r2SCAN run on EuGeF6 (Fm-3m) finished: Eu magnetic moment = 6.75 μB
r2SCAN run on Sc3TaFe8 (R3m) finished: Ta magnetic moment = -0.94 μB
r2SCAN run on MnNaS3Zr (Cmcm, no. 63) finished: Mn magnetic moment = 3.68 μB, Zr magnetic moment = -0.23 μB
r2SCAN run on Al2BaCu (R3m, no. 160) finished: Ba magnetic moment = 0.06 μB
r2SCAN+U+rVV10 run on SrFe3Cl12 (R3c) finished: Fe magnetic moment = 3.81 μB
r2SCAN run on EuGe2K3O7 (P63/mmc, no. 194) finished: Eu magnetic moment = 5.92 μB
r2SCAN+U run on F6LiMoPb (P-31c, no. 163) finished: Mo magnetic moment = 1.75 μB
r2SCAN run on Co5Pt4 (I4/mmm, no. 139) finished: Pt magnetic moment = 0.34 μB